CaMg3SiN4 (No. 88), Mn_{Mg} defect, site 16f at 0.02 0.09 0.06 by r2SCAN with HSE06 band edges → PL FWHM (300 K, electron capture, initial charge +1) 0.64 eV
InV2O6(010) (No. 5), terminated by V over 2 O, from the bulk band edges by r2SCAN+U → EA 7.01 eV
Zn2Sn2As3N (C2), Al on Zn's site, in equilibrium with the phases into which the crystal would decompose by r2SCAN with HSE06 band edges (remark: further charges may be stable) → defect formation energy of the +1 charge state for E_F at the valence band edge 1.79 eV, defect formation energy of the 0 charge state for E_F at the valence band edge 2.07 eV
BaPtO3 (P63mc), (11-20) surface, ending in O over BaPtO, from the bulk band edges by DFT-r2SCAN → EA 2.84 eV
NiHfF6(210) (No. 225), terminated by F (out of NiHfF4) over half a layer of F, NiHfF3 (out of NiHfF4) and 2 F by r2SCAN+U → outward displacement of the outermost F atoms relative to the slab centre -0.02 angstrom
h-boron nitride, N_{B}–V_{B} pair by DFT-HSE06 (remark: N_B–v_B(+2) may not be converged) → (+2/+1) CTL above the VBM 1.16 eV, (+2/+1) CTL below the CBM 4.39 eV
Hf2NiP(001) (No. 11), terminated by Hf over P by DFT-r2SCAN → average surface stress (f_xx + f_yy)/2 (positive in tension) -1.8 N/m
Nb0.75Mo2.25B2 (P4/mbm), random alloy by DFT-r2SCAN → formation energy from the elements -0.49 eV/atom
Hg2P2O7·2H2O (No. 2), Ag_{Hg} defect, site 2i at 0.19 0.23 0.02, in equilibrium with the phases into which the crystal would decompose by r2SCAN with HSE06 band edges → midgap formation energy 0.88 eV
Ti6O (P-31c), dilute Cu solute by DFT-r2SCAN (remark: it replaces Ti) → dissolution enthalpy under solute-saturated conditions 1.37 eV, volume difference relative to the pure host -3.4 Å³ per solute atom
Na2Hf(OH)6 (R-3), (10-14) surface, ending in H over OH, NaOH and O, from the bulk band edges by r2SCAN+rVV10 → EA 0.29 eV
Hf2ZrN4(011) (No. 63), terminated by N over N, Hf, N, Zr and Hf by DFT-r2SCAN → outward displacement of the outermost N atoms relative to the slab centre -1.88 angstrom